{"formula": "In6TeSSe4", "case": "isolated sheet", "xc": "HSE06@PBE", "theoretical band gap [eV]": 2.17}
{"formula": "GeSi2N4", "sg": "R3m", "xc": "PBEsol", "theoretical band gap [eV]": 2.59}
{"formula": "In2GaAlN4", "sg": "P3m1, no. 156", "xc": "WC", "theoretical band gap [eV]": 0.43}
{"formula": "CdI2-type MgBr2", "sg": "P-3m1", "case": "-0.5% biaxial strain in the (0001) plane", "xc": "HSE06@PBE", "theoretical band gap [eV]": 5.62, "measured": "unstrained MgBr2 (P-3m1): band gap 8.2 eV"}
{"formula": "Cd3HgTe4", "sg": "P3m1", "case": "+1% biaxial strain in the (0001) plane", "xc": "HSE06@PBE", "theoretical band gap [eV]": 0.85, "measured": "Cd0.75Hg0.25Te (alloy, F-43m): optical gap 1.15 eV (film, electrodeposited as x = 0.72, annealed at 300 C with Hg loss, optical absorption)"}
{"formula": "Ta3Ge2Si4", "sg": "C2, no. 5", "case": "+2% [100] uniaxial strain, lateral dimensions fixed", "xc": "PBEsol", "theoretical band gap [eV]": 0.00}
{"formula": "BaSrTi2O6", "sg": "Pmm2", "xc": "LDA", "theoretical band gap [eV]": 1.78, "measured": "Ba0.5Sr0.5TiO3 (alloy, Pm-3m): optical gap 3.05 eV (film, spin-coated at 5500 rpm on Si, annealed at 850 C, Tauc plot from reflectance)"}
{"formula": "hexagonal diamond (carbon)", "case": "ε_biax = +0.8% in the (0001) plane", "xc": "GW (G0W0@PBE)", "theoretical band gap [eV]": 4.61, "measured": "C (diamond, Fd-3m): band gap 5.45 eV (undoped)"}